DFT results

When La₆As₅Se (space group C2/m) (temperature: 1800) is calculated with PET-MAD, the CTE anisotropy Δα (max − min over a, b and c) between 300 K and 1800 K, from MD using a universal MLIP is 0.3 ppm/K.